First-principles data

Calculations on cadmium tin phosphide chalcopyrite with r²SCAN, without spin-orbit coupling, averaged at 300 K, over all directions yield an average hole effective mass of 0.40 m₀. Calculations on YAsTe (Pnma, no. 62) with r²SCAN, averaged at 300 K yield an average hole effective mass of 0.36 m₀. With a calculation of effective masses (r²SCAN on HSE06's structure, without spin-orbit coupling), we obtain for Cu<sub>2</sub>CdGeTe<sub>3</sub>S (Cm, no. 8) an average hole effective mass of 0.39 m₀, a lowest hole effective mass in any crystal direction of 0.16 m₀, a hole effective mass in the heaviest direction of 1.77 m₀, a valence-band DOS effective mass of 0.68 m₀, a VB1–VB2 splitting at the VBM of 0.15 eV and a minimum splitting between the top two valence bands near the VBM of 0.06 eV. Calculations on Zn<sub>2</sub>GeS<sub>4</sub> (I-42m, no. 121) with a calculation of effective masses (r²SCAN on HSE06's structure, without spin-orbit coupling) yield an average hole effective mass of 1.27 m₀, a lowest hole effective mass in any crystal direction of 1.09 m₀, a hole effective mass in the heaviest direction of 1.38 m₀, a valence-band DOS effective mass of 2.87 m₀, a VB1–VB2 splitting at the VBM of 0.10 eV and a minimum splitting between the top two valence bands near the VBM of 0.04 eV.